First-principles data

At the PET-OMat-S (machine-learned potential) level, ordered Mg0.2Hg0.8Se0.2Te0.8 (space group Imm2, no. 44) shows a bulk modulus of 34 GPa. At the PBEsol+D3(BJ) level, La1 Na1 Te2 (space group R-3m, no. 166) shows a volume of 31.4 Å³/atom. According to r2SCAN, Cs1 F7 La1 Lu1 (space group Amm2, no. 38) has a calculated smallest direct gap of 6.637 eV. According to PBEsol, CaInAl (space group P-62m) has a volume of 24.2 Å³/atom. According to LAK, ordered Sn0.25Ge0.75 (space group Pmn2_1, no. 31) (remark: doubtful: it includes the strain energy of another functional's geometry) has a formation energy of 0.08 eV/atom. At the r2SCAN level, Nb3 Si8 Ti1 (space group Cm, no. 8) shows a density of states within about 0.4 eV of the Fermi level of 0.399 states/eV per atom, a highest zone-centre vibration of the computed cell of 449.8 cm⁻¹ and an energy of mixing from NbSi2 and TiSi2 in the Cmcm structure of 4.228 meV/atom. At the PBEsol level, Mg3Zn2S3Se2 (space group R3m) (-1.5% uniaxial strain along [1-100]) shows a mean transverse strain of 0.501 %. At the PET-OMat-S (machine-learned potential) level, Ca1 Cl4 Cs1 Rb1 (space group I4mm, no. 107) shows an elastic constant C44 of 3.75 GPa, a Poisson's ratio (Hill average) of 0.319, a longitudinal speed of sound in a polycrystal of 3.207 km/s, a transverse speed of sound in a polycrystal of 1.652 km/s and an elastic Debye temperature of 167.1 K. According to HSE06, Al1 Cu2 Ir1 (space group P2/m, no. 10) has a density of states within about 0.2 eV of the Fermi level of 0.270 states/eV per atom and a mean Fermi velocity of 7.966 10⁵ m/s. At the PET-OMAD-S (machine-learned potential) level, Ca1 Li1 Rb1 Se2 (space group I-4m2, no. 119) shows a shear modulus (Hill average) of 4.83 GPa, a Young's modulus (Hill average) of 13.20 GPa, an elastic constant C11 of 37.07 GPa, an elastic constant C12 of 10.92 GPa, an elastic constant C13 of 7.24 GPa and an elastic constant C33 of 25.97 GPa. According to PET-OMAD-S (machine-learned potential), ordered Ga0.6Al0.4P0.4Sb0.6 (space group R3m, no. 160) (+1% (0001) biaxial strain, out-of-plane dimension fixed) has a lowest optical phonon at the zone centre (negative if imaginary) of 34.33 cm⁻¹. According to r2SCAN, ordered W2CSi0.5Ge0.5 (space group P-6m2, no. 187) has a density of states within about 0.2 eV of the Fermi level of 0.462 states/eV per atom. At the PET-OMAD-S (machine-learned potential) level, ordered SrSe0.5Te0.5 (space group R3m, no. 160) shows a volume of 33.1 Å³/atom. According to HSE06, ordered Rb0.5Na0.5MgAs (space group P4mm, no. 99) has an elastic constant C33 of 22.98 GPa, an elastic constant C44 of 9.36 GPa, a Poisson's ratio (Hill average) of 0.228, a longitudinal speed of sound in a polycrystal of 3.676 km/s, a transverse speed of sound in a polycrystal of 2.182 km/s and an elastic Debye temperature of 239.3 K. At the MS0 level, TaV3Mo4 (space group Pmmm) shows a volume of 14.8 Å³/atom. At the LDA level, C3 Cd2 Mg1 N6 (space group C2/m, no. 12) (remark: doubtful) shows a mean electron effective mass of 0.86 m_e.